Calculated properties

| formula | case | method | remark | change in ionisation energy from the bare film (from the bulk band edge, mean of both faces) [eV] |
|---|---|---|---|---|
| a free-standing (100) film of 6 cation layers cut from polar orthorhombic (Pca21) ZrO2 | polar axis c, with 2 × (O replaced by NH) on each face per 26 Å² cell | r2SCAN+rVV10 | not checked against measurements; the bare film is only metastable; sensitive to the arrangement of H | -1.85 |
| isolated slab with 8 metal-atom layers built from bulk non-polar Pbcn Hf₀.₅Zr₀.₅O₂ in the (101) orientation | Miller indices referred to a 4.9 × 5.7 × 5.2 Å cell, alternating Hf and Zr planes, 2 H₂O adsorbed per 41 Å² cell on each surface | r2SCAN+rVV10 | not checked against measurements; the bare film is only metastable; it may have no barrier to the lower form; sensitive to the arrangement of H; only metastable | -0.27 |
| free-standing (101) slab of tetragonal (P42/nmc) HfO₂ with 5 cation layers | indexed with a = 3.6 Å, b = 3.6 Å, c = 5.2 Å, coverage of 5 H₂O per 45 Å² on each surface | one-shot HSE06 on r2SCAN+rVV10 orbitals and geometries | not checked against measurements; the bare film is only metastable; it may have no barrier to the lower form; some molecules are loosely bound and turn easily; sensitive to the arrangement of H; only metastable | -2.05 |